Calculated properties

Gd₄Si₃S₁₂ [R3c, rhombohedral] | r2SCAN | net magnetic moment μ 0.00 μB/atom
yttrium gold antimonide (YAu₂Sb) [R3m, rhombohedral] | r2SCAN | mean Bader basin volume V_Bader of Y 15.8 Å3 | mean Bader basin volume V_Bader of Au 27.1 Å3 | mean Bader basin volume V_Bader of Sb 26.8 Å3